Simulation summary

Calculations on Nb₄Mg₆O₁₅F [Cm, no. 8] with DFT-PBEsol yield a largest on-site spin moment of 0.401 μ_B.
With hybrid DFT (HSE06), we obtain for a Mo(Cu) center in 3R-CuLaO₂ (sublattice concentration 1/8) (remark: doubtful: differences from other cells or methods may come from unequal k-meshes, smearings or other settings) a largest on-site spin moment of 2.492 μ_B.
With DFT-PBEsol, we obtain for TlCuMnSe2 [I-4m2] (remark: not the ground state; doubtful: the moment doesn't fit the electron count, so bands are partly filled on this k-mesh) a largest on-site spin moment of 3.991 μ_B.
With r2SCAN+rVV10, we obtain for Rb3NiO2 [P42/mnm] a largest on-site spin moment of 0.845 μ_B.
With DFT-PBEsol, we obtain for a neutral V(Mn) center in MnNaRb₂H₆ [P3̄m1, no. 164] (60-atom supercell) (remark: doubtful: differences from other cells or methods may come from unequal k-meshes, smearings or other settings) a largest on-site spin moment of 2.358 μ_B.
With DFT-PBEsol, we obtain for a (100)-oriented β-CrRbCl₃ surface [C2/m, no. 12] (d_slab = 12.0 Å) (remark: not the ground state) a largest on-site spin moment of 3.481 μ_B.
Calculations on a neutral Mgᵢ center in W₄Zn₃MgO₁₆ [P2, no. 3] (24-atom supercell) with DFT (r2SCAN) (remark: doubtful) yield a largest on-site spin moment of 0.366 μ_B.
Calculations on Mo3VSe8 [P-6m2] with hybrid DFT (HSE06) yield a largest on-site spin moment of 1.254 μ_B.
Calculations on MoV₂TaO₆ [P1, no. 1] with r2SCAN+D3(BJ)-ATM (remark: doubtful) yield a largest on-site spin moment of 2.111 μ_B.
Calculations on 12R-Ru₃ZrBa₄O₁₂ with hybrid DFT (HSE06) yield a largest on-site spin moment of 1.284 μ_B.
Calculations on a thin (110)-oriented layer of NiK₂O₂ (≈11 Å thick, Ni → Co substitution at the outermost Ni sites) with DFT (r2SCAN) yield a largest on-site spin moment of 2.438 μ_B.
With DFT (LDA), we obtain for a 2D sheet of Mn₂MgCl₆ [C2/m, no. 12] (1-layer-thick film) (remark: not the ground state) a largest on-site spin moment of 4.781 μ_B.